First-principles data

Compound	Space group	System	Method	Remark	Result
fcc Ir symmetric tilt Σ5 (210)/[001] GB with Sc solute	-	on an Ir site at a distance of 1.8 Å from the grain boundary plane, 1 solute atom per 0.83 nm² of boundary	DFT-r2SCAN	this method missed its lab check	solute segregation energy, referenced to a substitutional site in bulk Ir (negative values favour segregation) -0.53 eV
gas-phase dissociation Mo(SiMe3)F5 → Mo(SiMe3)F4 + F	-	-	r²SCAN-D4//ωB97X-D3(BJ)	not checked against measurements; the neutral has a lower form	bond dissociation energy D_0 3.98 eV
SiF$_4$ on bare CoSi$_2$(111) terminated by a Si-Co-Si trilayer	-	coverage 0.91 per nm², reacted: split into SiF3 (on Co) and F (on Si), 1 Si-F bond opened	vdW-DF2	not checked against measurements; other products may be lower	adsorption energy with surface reaction, referenced to the gas-phase molecule (exothermic negative) -0.25 eV
electron-attachment-induced SiH$_3$O loss from gas-phase AlH$_2$(OSiH$_3$) giving AlH$_2$⁻	-	-	ωB97M-V//ωB97X-D3(BJ)	not checked against measurements	E$_{th}$ (thermochemical, 0 K) 4.74 eV
RuO(OH) on Ru/Si-terminated RuSi(110) (CsCl prototype)	-	-	r²SCAN+rVV10//rev-vdW-DF2	the same calculation in rev-vdW-DF2 missed its lab check	ΔE$_f$ (vs. Ru(s), H$_2$O(g), H$_2$(g)) 1.01 eV
a Ga dangling bond (backed by three N) with added F near the interface of SiO2 on the polar faces of GaN	-	0.6 Å into the GaN from interface 1, the Ga face, (0001), of GaN against SiO2	DFT-HSE06	one site in one model; the site was built around H, so may be tight; a lower structure may be missing; not checked against measurements	passivation energy referenced to molecular F$_2$ (negative = exothermic, E$_F$ at mid-gap of GaN) -3.19 eV; passivation reaction energy (negative if exothermic) from HF, releasing 1/2 H2 (Fermi level at mid-gap of GaN) -0.28 eV
2L-WSe$_2$ on 1L-MoSe$_2$ (AbA BaB AbA stacking)	-	bottom-up stacking notation, uppercase anions, strained into a commensurate 1×1 cell	rev-vdW-DF2	not checked against measurements	lattice constant 3.297 angstrom; per-interface interlayer cohesive energy 22.99 meV/Å^2; change in electrostatic potential from the bottom vacuum to the top vacuum 40.1 mV; out-of-plane 2D polarisation (positive upwards) 0.355 pC/m
gas-phase formation of Ti(CH$_3$O)Br$_3$ and HBr from TiBr$_4$ and CH$_3$OH by protonolysis	-	-	PW6B95-D3(BJ)//ωB97X-D3(BJ)	the same calculation in ωB97M-V missed its lab check on transition metals' reaction enthalpies	enthalpy change of the reaction at 298 K -16.0 kJ mol⁻¹
gas-phase CrBr$_4$ fragmenting into CrBr$_3$ and atomic bromine	-	-	r²SCAN-D4//ωB97X-D3(BJ)	not checked against measurements	bond dissociation energy D_0 2.42 eV
surface reaction SiCl$_2$N(CH$_3$)$_2$* → SiClN(CH$_3$)$_2$* + Cl* on the Si-terminated PtSi(011) surface (axes b < a < c)	-	-	rev-vdW-DF2	not checked against measurements	reaction energy with each species adsorbed separately -0.39 eV
amorphous InGaZnO$_4$ surface with OH at an areal density of 6.9 nm⁻²	-	surface O atom (bonded to H and Ga, and to Al of the adsorbate; donating an H bond to O; 0.1 Å above the adsorbate-free surface's top heavy atom) beside intact adsorbed AlMe3, at a coverage of 0.86/nm²	r²SCAN on r²SCAN+rVV10 geometries	one small patch, and a learned potential made the glass; the surface is metastable, as it has a lower form; at best metastable, as a reacted form is lower	ground-state QTAIM charge of O -1.43 e; final-state partial charge on O from Bader analysis, including the charge of the core hole -0.87 e
HfZrO4	Pc	Al on Zr's site next to Al on Zr's site, polar orthorhombic phase, Hf and Zr in alternate (001) planes, charge -2	DFT-r2SCAN	-	average Bader charge of 2 O atoms 2.8 Å from the defect center -1.44 e; O Bader charge (one atom, 2.9 Å from the defect center) -1.42 e; O Bader charge (one atom, 3.2 Å from the defect center) -1.42 e; Hf Bader charge (one atom, 3.4 Å from the defect center) 2.65 e; O Bader charge (one atom, 3.5 Å from the defect center) -1.31 e; average Bader charge of 2 O atoms 3.7 Å from the defect center -1.40 e
reaction MoCl4(g) + CH3OH(g) → Mo(s) + CO(g) + 4 HCl(g)	-	-	ωB97M-V with measured sublimation enthalpies	this method missed its lab check	ΔH(298 K) of reaction 0.45 eV
a-In–Ga–Zn–O with cation ratio In:Ga:Zn = 4:2:3	-	O atom (bonded to 2 In and 2 Ga; 3.69 Å from the defect) at interstitial H (charge +1; as a hydroxyl; nearest metals Zn at 2.3 Å, Zn at 2.6 Å, Zn at 2.7 Å, In at 2.8 Å and In at 2.8 Å)	DFT-r2SCAN	not checked against measurements; a learned potential made the glass; without the cell's charged background, about 0.2 eV higher per unit of positive charge; with the core hole its sign may differ	initial-state O 1s binding energy relative to the average for oxygen in the defect-free film 0.03 eV; ΔE$_B$(O 1s, initial state) with respect to the same site in the defect-free cell 0.18 eV
MoO$_2$Cl$_2$/MoSi$_2$(10-11) (hexagonal phase, Si termination)	-	-	rev-vdW-DF2	-	ΔZPE of adsorption 0.02 eV; net Bader charge of the adsorbate -2.32 e; ΔWF on adsorption, 1.07 nm² per adsorbate 0.06 eV; highest harmonic vibrational frequency of the adsorbate 615 cm^-1
regular Hf-O bond near the a-HfO$_2$/a-SiO$_2$ interface	-	2.1 Å into the amorphous HfO2 from interface 1, total charge 0, reaction: Hf-O + HF → Hf-F + H-O	HISS	one path at one site in one model; the end is hardly a minimum; not checked against measurements	FS energy referenced to the separated reactants, neutral site and gas-phase HF 1.22 eV